With optB88-vdW//rev-vdW-DF2, we obtain for the dissociation of adsorbed H2O to adsorbed OH and H on Ru(0001) with 2.5 preadsorbed acetylacetonate ligands per nm² (1.59 nm² cell, acac: acetylacetonate) (remark: the same calculation in rev-vdW-DF2 missed its lab check on clean surfaces' barriers) an activation barrier from the adsorbed reactant of 1.29 eV and a reverse activation barrier from the separately adsorbed products of 1.37 eV.